Crystal, Symmetry, Case, Functional, Remark, Result
gas-phase dissociation AuMe(NH3)⁺ → AuMe⁺ + NH3, -, -, ωB97M-V//ωB97X-D3(BJ), not checked against measurements, dissociation energy at 0 K 2.23 eV
Al4Ca, I4/mmm, stoichiometric crystal, PBEsol + transition-state theory with r²SCAN vibrations, the same calculation in r2SCAN missed its lab check on diffusion in compounds; a lower path may exist, "activation energy for net-transport (non-tracer) diffusion of Al along the c axis at 300 °C 0.62 eV; base-10 logarithm of the net-transport diffusion coefficient of aluminum along [001], as distinct from its tracer value, in cm²/s at 100 °C -11.1; base-10 logarithm of the net-transport diffusion coefficient of aluminum along [001], as distinct from its tracer value, in cm²/s at 300 °C -8.2; base-10 logarithm of the net-transport diffusion coefficient of aluminum along [001], as distinct from its tracer value, in cm²/s at 400 °C -7.4"